First-principles data

Ag5Zn8 (space group I-43m) was studied in DFT (PBEsol), where its E_form equals -0.07 eV per atom. In the lab, Ag5Zn8 (I-43m) shows a formation enthalpy of -103 kJ/mol (298 K). Within r2SCAN meta-GGA, Fe5In3Ge2 (space group Cmcm, #63) is found to have an E_form of 0.05 eV per atom.